Computed values

An In atom (bonded to 4 O; to 5 O without the defect; 3.36 Å from the defect) at an O vacancy (charge +2; the missing O was bonded to 1 In, 1 Ga and 1 Zn; nearest metals In at 2.4 Å, Zn at 2.4 Å, Ga at 3.2 Å, Ga at 3.3 Å and In at 3.4 Å) in a-In–Ga–Zn–O with cation ratio In:Ga:Zn = 1:3:2 was studied in r2SCAN meta-GGA (remark: such values missed their lab check, which had only other elements; a learned potential made the glass; includes a lasting rearrangement of the glass), where its ¹¹⁵In C_Q equals -264 MHz and its EFG tensor asymmetry equals 0.75.

Within LAK on r2SCAN geometries, an In atom (with a share of the trapped electrons; neighbours O at 2.14, 2.21, 2.25 and 2.40 Å; nearest metal Ga at 2.89 Å; 1.68 Å from the defect) at an O vacancy (charge 0; the missing O was bonded to 2 In and 1 Ga; nearest metals Ga at 1.6 Å, In at 1.7 Å, In at 2.2 Å, Zn at 3.8 Å and In at 3.9 Å) in a-In–Ga–Zn–O with cation ratio In:Ga:Zn = 2:1:1 (remark: such values missed their lab check, which had only other elements; a learned potential made the glass) is found to have a ¹¹⁵In C_Q of -299 MHz and an EFG tensor asymmetry of 0.07.